DFT results

compound	space group	case	method	DOS within ~0.2 eV of E_F [states/eV per atom]
intermetallic Zr2InAl(110) surface	P4/mmm	thickness t = 8.6 Å	DFT (PBEsol)	0.874
vanadium tungsten germanide (VWGe4)	C2/m	(110) surface plane, thickness t = 9.1 Å	DFT-LDA	0.614
Au4Si	C2221	-	DFT-LDA	0.107
scandium zinc gallium germanide (Sc3ZnGa3Ge2)	P-62m	-	r2SCAN+D3(BJ)	0.400